## Zn2CrAl3O8 (space group R-3m, #166)
PET-OMat-S (machine-learned potential) results
remark: without LO-TO splitting
highest-frequency Γ mode without LO–TO splitting: 710 cm⁻¹

## LiO2Br (space group Cmcm, #63)
rev-vdW-DF2 results
calculated minimum direct band gap: 2.138 eV

## GaB4AsSb4 (space group Cm, #8), -1.2% biaxial strain in the (001) plane
mBEEF results
calculated minimum direct band gap: 0.408 eV

## MnZnF4 (space group C2/c, #15)
PBEsol results
maximum local spin moment: 4.314 Bohr magnetons
total energy with respect to the P-1 structure: 45.50 meV atom⁻¹

## MgSiSe3 (space group C2/c, #15)
r2SCAN results
average distance from the Se site to its first coordination shell: 2.286 angstrom

## In2S2Se (space group R-3m, #166)
rev-vdW-DF2 results
single-crystal elastic constant C33: 36.95 GPa
single-crystal elastic constant C44: 15.57 GPa
ν (Hill average): 0.253

## Ti2Ta5 (space group R-3m), -1% uniaxial strain along [11-20]
EAM (force field) results
mean atomic volume: 18 Å³ per atom

## NiPtAgCuAl4 (space group Pmm2, #25)
EAM (force field) results
compression modulus: 99 GPa

## CsVAs2O7 (space group C2, #5), +3% biaxial strain in the (010) plane
vdW-DF-cx results
magnetic moment: 0.2 μB per atom

## In2Ga2Te3S (space group Fmm2, #42)
r2SCAN results
mean atomic volume: 29 Å³ per atom

## Ti8W (space group I4/mmm)
PBEsol results
density of states within about 0.2 eV of the Fermi energy: 1.949 states/eV per atom

## Pb5GeSe3S3 (space group P4/mmm)
r2SCAN results
mean atomic volume: 27 Å³ per atom

## CoIn2 (space group Fm-3m, #225)
PBEsol results
compression modulus: 99 GPa

## NaLiZnO2 (space group P3m1, #156)
TASK results
calculated bandgap energy: 3.4 eV

## C2H6Cd (space group P21/c, #14), at 2 GPa
vdW-DF results
remark: doubtful
direction-averaged hole mass m_h (harmonic mean): 2.309 m_0

## BaCuSnF6 (space group C2, #5)
r2SCAN results
maximum local spin moment: 0.761 Bohr magnetons
median optical transition energy: 9.099 eV

## CrCd3 (space group Pm-3m, #221)
r2SCAN results
remark: not the ground state
mean atomic volume: 20 Å³ per atom

## Mg5PdIn (space group P4/mmm, #123)
HSE06 results
calculated bandgap energy: 0.0 eV

## K7CuO4 (space group Imm2)
r2SCAN results
calculated bandgap energy: 0.0 eV

## ZrMo2Se8 (space group P-3m1, #164)
rev-vdW-DF2 results
mean atomic volume: 28 Å³ per atom

## CdPb4Se5 (space group I4/mmm, #139)
PBEsol results
ΔH_f: -0.5 eV per atom

## Pb5SnS3Te3 (space group P3m1)
PBEsol results
mean atomic volume: 29 Å³ per atom

## CuSbSe (space group Pmn21)
r2SCAN results
mean atomic volume: 21 Å³ per atom

## CdGe2Br6 (space group C2/m), on the lattice of PbGe2Br6
HSE06 results
threshold energy for strong absorption (10 per micrometer): 4.058 eV
reflectivity at 589 nm: 15.85 %
refractive index at a wavelength of 589 nm: 2.323
imaginary part of the refractive index at 589 nm: 0.000
refractive index at a wavelength of 193 nm: 1.902
imaginary part of the refractive index at 193 nm: 2.106